Computed values

According to LDA, Ti2NbVSi8 (Pmm2) has a density of states within about 0.4 eV of the Fermi level of 0.452 states/eV per atom.
At the PBE level, Os2B3C (Pmn21) (at 4 GPa) shows a density of states within about 0.4 eV of the Fermi level of 0.368 states/eV per atom.